First-principles data

formula, space group, theory, result
Mo2SbS2, "P21/m, No. 11", DFT-r2SCAN, "solar-weighted absorptance of a planar surface 59 %; −ε1/ε2 at 633 nm 0.00; reflectance at 633 nm 39 %; luminous transmittance in daylight (10 nm film) 32 %; 633 nm reflectivity contrast between light polarizations 5 points; ωp,mid/ωp,max (principal values) 0.48"
BaMg2In2, I4/mmm, r²SCAN+rVV10, "solar-weighted absorptance of a planar surface 43 %; −ε1/ε2 at 633 nm 0.32; reflectance at 633 nm 61 %; luminous transmittance in daylight (10 nm film) 30 %; 633 nm reflectivity contrast between light polarizations 2 points; ωp,mid/ωp,max (principal values) 0.81"
SnCuIrMg, "F-43m, No. 216", r²SCAN+rVV10, solar-weighted absorptance of a planar surface 36 %; −ε1/ε2 at 800 nm 2.02
BaBi3, Pm-3m, r²SCAN+rVV10, "solar-weighted absorptance of a planar surface 25 %; −ε1/ε2 at 555 nm 1.14; reflectance at 555 nm 72 %; luminous transmittance in daylight (10 nm film) 28 %; 555 nm reflectivity contrast between light polarizations 0 points; ωp,mid/ωp,max (principal values) 1"
W3NbTe6Se2, "Pmm2, No. 25", r²SCAN+rVV10, solar-weighted absorptance of a planar surface 63 %; −ε1/ε2 at 633 nm 0.00; reflectance at 633 nm 42 %
Mg5Ga3, C2/m, DFT-r2SCAN, "solar-weighted absorptance of a planar surface 20 %; −ε1/ε2 at 633 nm 1.02; reflectance at 633 nm 78 %; luminous transmittance in daylight (10 nm film) 16 %; 633 nm reflectivity contrast between light polarizations 2 points; ωp,mid/ωp,max (principal values) 0.84"
Sn3IrBa, "I4mm, No. 107", DFT-r2SCAN, solar-weighted absorptance of a planar surface 43 %; −ε1/ε2 at 800 nm 0.41; reflectance at 800 nm 62 %; luminous transmittance in daylight (10 nm film) 29 %; 800 nm reflectivity contrast between light polarizations 21 points
Nb3Ta2, "I4/mmm, No. 139", DFT-r2SCAN, solar-weighted absorptance of a planar surface 31 %; −ε1/ε2 at 633 nm 0.21; reflectance at 633 nm 50 %; daylight transmission through a film of thickness 10 nm 29 %
In2PdLi, "Fm-3m, No. 225", DFT-r2SCAN, "solar-weighted absorptance of a planar surface 32 %; −ε1/ε2 at 633 nm 0.00; reflectance at 633 nm 53 %; luminous transmittance in daylight (10 nm film) 20 %; 633 nm reflectivity contrast between light polarizations 0 points; ωp,mid/ωp,max (principal values) 1"
CaZnAl, Pnma, DFT-r2SCAN, solar-weighted absorptance of a planar surface 39 %; −ε1/ε2 at 300 nm 0.87; reflectance at 300 nm 58 %; luminous transmittance in daylight (10 nm film) 20 %
Cu2MgSi, "P63/mmc, No. 194", DFT-r2SCAN, "solar-weighted absorptance of a planar surface 36 %; −ε1/ε2 at 250 nm 0.90; reflectance at 250 nm 59 %; luminous transmittance in daylight (10 nm film) 27 %; 250 nm reflectivity contrast between light polarizations 17 points; ωp,mid/ωp,max (principal values) 1"
YIn2Te, P4/mmm, r²SCAN+rVV10, solar-weighted absorptance of a planar surface 30 %; −ε1/ε2 at 633 nm 0.32; reflectance at 633 nm 71 %; luminous transmittance in daylight (10 nm film) 22 %; 633 nm reflectivity contrast between light polarizations 10 points
Th2KSe6, "I4/mmm, No. 139", r²SCAN+rVV10, solar-weighted absorptance of a planar surface 56 %; −ε1/ε2 at 633 nm 0.00; reflectance at 633 nm 42 %; luminous transmittance in daylight (200 nm film) 1 %; 633 nm reflectivity contrast between light polarizations 25 points
SrAu2Ge2, I4/mmm, DFT-r2SCAN, "solar-weighted absorptance of a planar surface 43 %; −ε1/ε2 at 633 nm 0.00; reflectance at 633 nm 43 %; luminous transmittance in daylight (10 nm film) 29 %; 633 nm reflectivity contrast between light polarizations 0 points; ωp,mid/ωp,max (principal values) 0.75"
C11b NbSi2, -, r²SCAN+rVV10, solar-weighted absorptance of a planar surface 48 %; −ε1/ε2 at 1550 nm 0.56; reflectance at 1550 nm 67 %; 1550 nm reflectivity contrast between light polarizations 24 points
Zn2Cu3Ca, "Cccm, No. 66", DFT-r2SCAN, "solar-weighted absorptance of a planar surface 20 %; −ε1/ε2 at 800 nm 2.36; reflectance at 800 nm 87 %; luminous transmittance in daylight (10 nm film) 46 %; 800 nm reflectivity contrast between light polarizations 13 points; ωp,mid/ωp,max (principal values) 0.79"